TiN (space group Fm-3m) (in compression along [110], other stresses relaxed) was studied in r²SCAN (remark: past the first instability in r2SCAN), where its strain energy (at 20% compressive strain) equals 772.3 meV/atom, its strain energy (at 22% compressive strain) equals 948.6 meV/atom, its strain energy (at 23% compressive strain) equals 1040.4 meV/atom, its strain energy (at 23.5% compressive strain) equals 1087.2 meV/atom, its strain energy (at 24% compressive strain) equals 1134.8 meV/atom and its strain energy (at 25.1% compressive strain) equals 1239.0 meV/atom.

Within r²SCAN, an ordered alloy with magnesium at a site fraction x = 1/16 on the silicon sublattice of Si (space group Fd3̄m, #227) (charge-neutral Si₁₅Mg cell with F4̄3m symmetry, under [111] uniaxial tensile stress, remaining stresses zero) is found to have a strain energy (at 1% tensile strain) of 0.7 meV/atom, a strain energy (at 2.5% tensile strain) of 4.2 meV/atom, a strain energy (at 5% tensile strain) of 15.7 meV/atom, a strain energy (at 7.5% tensile strain) of 36.0 meV/atom, a strain energy (at 10% tensile strain) of 65.8 meV/atom and a strain energy (at 12.5% tensile strain) of 104.0 meV/atom.

Within r²SCAN, Ag (space group Fm3̄m, #225) (pure shear stress on the (110) plane in the [11̄0] direction) is found to have a strain energy (at 17.5% shear strain) of 18.6 meV/atom and a strain energy (at 21% shear strain) of 23.6 meV/atom.

CoSi₂ (space group Fm3̄m, #225) (fluorite, sheared on the (001) plane in the [100] direction, all other stresses relaxed to zero) was studied in r²SCAN (remark: past the first instability in r2SCAN), where its strain energy (at 28% shear strain) equals 186.7 meV/atom, its strain energy (at 29.1% shear strain) equals 199.7 meV/atom, its strain energy (at 30.3% shear strain) equals 213.3 meV/atom and its strain energy (at 31.5% shear strain) equals 226.3 meV/atom.

Ru (space group P6₃/mmc, #194) (under [0001] uniaxial compressive stress) was studied in r²SCAN, where its strain energy (at 0.8% compressive strain) equals 1.7 meV/atom, its strain energy (at 2% compressive strain) equals 10.5 meV/atom, its strain energy (at 4% compressive strain) equals 43.4 meV/atom, its strain energy (at 6% compressive strain) equals 100.4 meV/atom, its strain energy (at 8% compressive strain) equals 181.5 meV/atom and its strain energy (at 10% compressive strain) equals 285.3 meV/atom.

Within r²SCAN, Cu (space group Fm3̄m, #225) (pure shear stress on the (111) plane in the [112̄] direction) is found to have a strain energy (at 15.8% shear strain) of 19.8 meV/atom and a strain energy (at 17.5% shear strain) of 22.7 meV/atom.

CoAl (space group Pm3̄m, #221) (tensile loading in the [111] direction, uniaxial stress state) was studied in r²SCAN (remark: run without spin, though a magnetic state lies lower at the highest stress), where its strain energy (at 1% tensile strain) equals 1.2 meV/atom, its strain energy (at 2.5% tensile strain) equals 7.7 meV/atom, its strain energy (at 5% tensile strain) equals 28.7 meV/atom, its strain energy (at 7.5% tensile strain) equals 60.0 meV/atom, its strain energy (at 10% tensile strain) equals 99.1 meV/atom and its strain energy (at 12.5% tensile strain) equals 143.8 meV/atom.

HfO₂ (space group P2₁/c, #14) (baddeleyite-type, a < b < c setting, β = 100°, [001] compression with zero transverse and shear stresses) was studied in r²SCAN, where its strain energy (at 12% compressive strain) equals 97.3 meV/atom, its strain energy (at 14% compressive strain) equals 128.4 meV/atom, its strain energy (at 16% compressive strain) equals 163.5 meV/atom, its strain energy (at 16.5% compressive strain) equals 174.2 meV/atom, its strain energy (at 17% compressive strain) equals 185.9 meV/atom and its strain energy (at 18% compressive strain) equals 212.4 meV/atom.

SiC (space group P6₃mc, #186) (4H structure, (0001)[21̄1̄0] shear strain applied, other strain components free to relax) was studied in r²SCAN, where its strain energy (at 21% shear strain) equals 225.8 meV/atom, its strain energy (at 24.5% shear strain) equals 298.0 meV/atom, its strain energy (at 28% shear strain) equals 376.0 meV/atom, its strain energy (at 31.5% shear strain) equals 457.8 meV/atom, its strain energy (at 33.2% shear strain) equals 499.3 meV/atom and its strain energy (at 34.1% shear strain) equals 519.6 meV/atom.

SiO₂ (space group P3₁21, #152) (α-quartz phase, (101̄0) biaxial tension with equal in-plane strains, zero out-of-plane normal stress) was studied in r²SCAN, where its strain energy (at 6.2% biaxial strain) equals 34.2 meV/atom, its strain energy (at 6.5% biaxial strain) equals 37.5 meV/atom, its strain energy (at 7% biaxial strain) equals 44.7 meV/atom, its strain energy (at 8% biaxial strain) equals 61.7 meV/atom, its strain energy (at 10% biaxial strain) equals 105.9 meV/atom and its strain energy (at 12% biaxial strain) equals 163.4 meV/atom.

Within r²SCAN, InP (space group F4̄3m, #216) (tensile loading in the [100] direction, uniaxial stress state) is found to have a strain energy (at 1% tensile strain) of 0.5 meV/atom, a strain energy (at 2.5% tensile strain) of 3.1 meV/atom, a strain energy (at 5% tensile strain) of 12.7 meV/atom, a strain energy (at 7.5% tensile strain) of 29.1 meV/atom, a strain energy (at 10% tensile strain) of 52.5 meV/atom and a strain energy (at 12.5% tensile strain) of 83.0 meV/atom.

An ordered alloy with beryllium at a site fraction x = 1/8 on the aluminum sublattice of AlN (space group P6₃mc, #186) (wurtzite-type, uncharged Al₇BeN₈ cell in space group P3m1, under pure shear stress along [1̄21̄0] on (101̄0), remaining stresses relaxed) was studied in r²SCAN, where its strain energy (at 21% shear strain) equals 130.0 meV/atom, its strain energy (at 23.2% shear strain) equals 154.3 meV/atom, its strain energy (at 24.5% shear strain) equals 168.6 meV/atom, its strain energy (at 26.2% shear strain) equals 187.7 meV/atom and its strain energy (at 28% shear strain) equals 206.1 meV/atom.

Within r²SCAN, an ordered alloy with B on 1 of 8 Ga sites in GaAs (space group F-43m) (neutral Ga7BAs8 cell of symmetry F-43m, in shear on (111) along [11-2], other stresses relaxed) is found to have a strain energy (at 21% shear strain) of 100.5 meV/atom, a strain energy (at 24.5% shear strain) of 130.2 meV/atom, a strain energy (at 28% shear strain) of 161.3 meV/atom, a strain energy (at 31.5% shear strain) of 193.3 meV/atom, a strain energy (at 35% shear strain) of 225.1 meV/atom and a strain energy (at 38.5% shear strain) of 256.5 meV/atom.

Si₃N₄ (space group P6₃/m, #176) (β-Si₃N₄ prototype, uniaxial strain εzz with z ⊥ (101̄0), εxx = εyy = εxy = 0) was studied in r²SCAN, where its strain energy (at 18% tensile strain) equals 388.3 meV/atom, its strain energy (at 19.5% tensile strain) equals 443.9 meV/atom, its strain energy (at 20.2% tensile strain) equals 471.3 meV/atom, its strain energy (at 21% tensile strain) equals 488.9 meV/atom, its strain energy (at 21.8% tensile strain) equals 503.0 meV/atom and its strain energy (at 22.5% tensile strain) equals 514.4 meV/atom.

Ga₂O₃ (space group C2/m, #12) (isostructural with β-Ga2O3, b < c < a setting, β = 104°, uniaxial deformation normal to (001) without Poisson relaxation) was studied in r²SCAN (remark: past the first instability in r2SCAN), where its strain energy (at 10.5% tensile strain) equals 110.5 meV/atom, its strain energy (at 11.2% tensile strain) equals 125.2 meV/atom, its strain energy (at 11.6% tensile strain) equals 132.5 meV/atom and its strain energy (at 12% tensile strain) equals 139.2 meV/atom.

Within r²SCAN, Mo (space group Im3̄m, #229) (tensile loading in the [110] direction, uniaxial stress state) is found to have a strain energy (at 1% tensile strain) of 1.4 meV/atom, a strain energy (at 2.5% tensile strain) of 8.8 meV/atom, a strain energy (at 5% tensile strain) of 34.7 meV/atom, a strain energy (at 7.5% tensile strain) of 75.5 meV/atom, a strain energy (at 10% tensile strain) of 129.0 meV/atom and a strain energy (at 12.5% tensile strain) of 191.9 meV/atom.

Within r²SCAN, In (space group I4/mmm, #139) (body-centred tetragonal structure, in tension along [100], other stresses relaxed) (remark: in r2SCAN the structure is unstable, or nearly so, even before it's strained; past the peak, where the crystal may have given way) is found to have a strain energy (at 2.8% tensile strain) of 1.0 meV/atom.

Within r²SCAN, CdTe (space group F-43m) (in tension along [100], other stresses relaxed) (remark: past the first instability in r2SCAN) is found to have a strain energy (at 47.5% tensile strain) of 677.4 meV/atom.

Ti (space group P63/mmc) (in shear on (10-10) along [-12-10], other stresses relaxed) was studied in r²SCAN (remark: in r2SCAN the structure is unstable, or nearly so, even before it's strained), where its strain energy (at 12.2% shear strain) equals 34.6 meV/atom and its strain energy (at 14% shear strain) equals 41.3 meV/atom.

Within r²SCAN, MgO (space group Fm3̄m, #225) (pure shear stress on the (110) plane in the [11̄0] direction) (remark: past the first instability in r2SCAN) is found to have a strain energy (at 17.5% shear strain) of 83.5 meV/atom, a strain energy (at 21% shear strain) of 112.9 meV/atom, a strain energy (at 24.5% shear strain) of 143.4 meV/atom, a strain energy (at 28% shear strain) of 174.1 meV/atom and a strain energy (at 31.5% shear strain) of 204.0 meV/atom.

Within r²SCAN, WSi₂ (space group I4/mmm, #139) (C11b phase, (001) equibiaxial tensile strain, relaxed along the plane normal) (remark: past the first instability in r2SCAN) is found to have a strain energy (at 14% biaxial strain) of 616.8 meV/atom, a strain energy (at 16% biaxial strain) of 760.3 meV/atom and a strain energy (at 18% biaxial strain) of 903.7 meV/atom.

Within r²SCAN, MoSi₂ (space group I4/mmm, #139) (C11b structure, uniaxial compression along [001], all other stress components relaxed) (remark: past the first instability in r2SCAN) is found to have a strain energy (at 18% compressive strain) of 1085.7 meV/atom, a strain energy (at 20% compressive strain) of 1400.2 meV/atom, a strain energy (at 22% compressive strain) of 1782.6 meV/atom, a strain energy (at 24% compressive strain) of 2247.7 meV/atom, a strain energy (at 26% compressive strain) of 2808.3 meV/atom and a strain energy (at 28% compressive strain) of 3480.9 meV/atom.

Within GGA-PBEsol, Fe (space group Im3̄m, #229) (pure shear stress on the (112) plane in the [1̄1̄1] direction) is found to have a strain energy (at 19% shear strain) of 75.6 meV/atom, a strain energy (at 21% shear strain) of 87.6 meV/atom and a strain energy (at 24.5% shear strain) of 107.3 meV/atom.

Rh (space group Fm-3m) (in tension along [111], other stresses relaxed) was studied in r²SCAN (remark: run without spin, though a magnetic state lies lower at the highest stress; past the first instability in r2SCAN), where its strain energy (at 25% tensile strain) equals 621.0 meV/atom.

Within r²SCAN, Al₂O₃ (space group R3̄c, #167) (corundum-type, under uniaxial compressive stress along [0001]) (remark: past the first instability in r2SCAN) is found to have a strain energy (at 24% compressive strain) of 808.2 meV/atom, a strain energy (at 26% compressive strain) of 961.9 meV/atom, a strain energy (at 28% compressive strain) of 1133.3 meV/atom and a strain energy (at 30% compressive strain) of 1324.9 meV/atom.

Ta (space group Im3̄m, #229) (isotropic in-plane tensile strain, (110) orientation, out-of-plane lattice spacing optimized) was studied in r²SCAN, where its strain energy (at 0.8% biaxial strain) equals 1.9 meV/atom, its strain energy (at 2% biaxial strain) equals 11.9 meV/atom, its strain energy (at 4% biaxial strain) equals 43.0 meV/atom and its strain energy (at 6% biaxial strain) equals 83.9 meV/atom.

Nb (space group Im3̄m, #229) (pure shear stress on the (123) plane in the [111̄] direction) was studied in r²SCAN, where its strain energy (at 1.4% shear strain) equals 0.3 meV/atom.

Within r²SCAN, ZnO (space group P6₃mc, #186) (wurtzite-type, sheared along [0001] on (112̄0) with the remaining stresses relaxed to zero) is found to have a strain energy (at 21% shear strain) of 62.2 meV/atom and a strain energy (at 24.5% shear strain) of 84.2 meV/atom.

Within r²SCAN, W (space group Im-3m) (in compression along [111], other stresses relaxed) is found to have a strain energy (at 12% compressive strain) of 450.4 meV/atom, a strain energy (at 14% compressive strain) of 662.8 meV/atom and a strain energy (at 16% compressive strain) of 934.4 meV/atom.

Within r²SCAN, TiSi2 (space group Fddd) (C54 structure, axes b < a < c, in tension along [110], other stresses relaxed) is found to have a strain energy (at 1% tensile strain) of 1.3 meV/atom, a strain energy (at 2.5% tensile strain) of 7.7 meV/atom, a strain energy (at 5% tensile strain) of 29.0 meV/atom, a strain energy (at 7.5% tensile strain) of 61.1 meV/atom, a strain energy (at 10% tensile strain) of 101.2 meV/atom and a strain energy (at 12.5% tensile strain) of 146.7 meV/atom.

GaN (space group P6₃mc, #186) (wurtzite, uniaxial tension along [101̄1], all other stress components relaxed) was studied in r²SCAN, where its strain energy (at 1% tensile strain) equals 0.9 meV/atom, its strain energy (at 2.5% tensile strain) equals 5.7 meV/atom, its strain energy (at 5% tensile strain) equals 22.7 meV/atom, its strain energy (at 7.5% tensile strain) equals 50.7 meV/atom, its strain energy (at 10% tensile strain) equals 88.6 meV/atom and its strain energy (at 12.5% tensile strain) equals 135.4 meV/atom.

Pt (space group Fm3̄m, #225) (pure shear stress on the (001) plane in the [100] direction) was studied in r²SCAN (remark: a lower, probably false magnetic state was set aside), where its strain energy (at 1.4% shear strain) equals 0.5 meV/atom, its strain energy (at 2.4% shear strain) equals 1.4 meV/atom, its strain energy (at 3% shear strain) equals 1.9 meV/atom, its strain energy (at 3.5% shear strain) equals 2.6 meV/atom, its strain energy (at 4.4% shear strain) equals 3.7 meV/atom and its strain energy (at 4.7% shear strain) equals 4.2 meV/atom.